Simulation summary

## HgZn5S4Se2 in Cm, no. 8, under biaxial strain of +1% in the (001) plane
PBE results
hole mass (harmonic mean over directions): 0.344 m_e
energy relative to the unstrained cell: 1.675 meV/atom
mean in-plane stress, positive in tension: 1.190 GPa

## Ni3Cu3Sn2 in Pm, no. 6, under 2.5 GPa
MACE-MPA-0 (machine-learned potential) results
volume: 13.3 Å³ per atom

## CeAlGe in I41md
PBEsol results
calculated band gap: 0.00 eV

## AlB2N3 in P3m1, no. 156, under 4 GPa
rev-vdW-DF2 results
density of states within about 0.4 eV of the Fermi level: 0.282 states/eV per atom

## LiCaHgAl in F-43m
PBE results
volume: 20.6 Å³ per atom

## hcp Ru in P63/mmc, +2.25% biaxial strain in the (10-10) plane, other dimensions held
PBE results
lowest optical phonon at the zone centre (negative if imaginary): 180.6 cm⁻¹

## molybdenum sesquisulfide in P2_1/m, no. 11, under biaxial strain of -2.4% in the (100) plane
PBE results
density of states within about 0.2 eV of the Fermi level: 0.426 states/eV per atom
energy relative to the unstrained cell: 14.27 meV/atom
mean in-plane stress, positive in tension: -5.780 GPa

## Fe9Pt2Pd in P4/mmm, no. 123, under biaxial strain of +4.5% in the (100) plane
PBE results
density of states within about 0.4 eV of the Fermi level: 0.975 states/eV per atom
spin polarisation near the Fermi level: -57.42 %
largest spin moment on one atom: 2.857 μB
energy relative to the unstrained cell: -0.194 meV/atom
mean in-plane stress, positive in tension: -0.108 GPa